DFT results

Task: estimate the PBEsol on HSE06 geometries result for the point defect Cr_Si in Si-I (charge state 0, S = 1, approximately T_d symmetry) (remark: may be spin-contaminated).
Answer: net spin on all the Cr atoms 2.68 electrons and net spin on all the Si atoms -0.68 electrons